Crystal; Space group; System; Method; Elastic strain energy [meV per atom]; Average in-plane stress (tensile positive) [GPa]
MgAg6Cl8; Fm-3m; +0.8% isotropic strain within the (110) plane; PET-OMAD-S (machine-learned potential); 0.346; 0.322
ordered PbTe0.5S0.5; R-3m; -1.5% isotropic strain within the (0001) plane; DFT-r2SCAN; 3.221; -1.131